Computed values

Calculations on AlTaO4 (Cmmm) (+3.6% shear strain between [100] and [001]) with HSE06@PBE yield a computed energy gap of 3.74 eV.
Calculations on Al2SiGeO7 (Cm) with MACE-MPA-0+D3(BJ) (machine-learned potential) yield a B0 of 169 GPa.